RPBE predicts that a Na₅InO₄(101) slab (Pmmn) (remark: relaxed again to a volume 9% larger than its try's) has an adsorption energy of H by RPBE of -0.61 eV.
PBEsol, at the ground state's structure gives RaCaSiO₄ (Pnma) an estimated depth of Ce³⁺'s 5d level below the conduction band of 0.75 eV.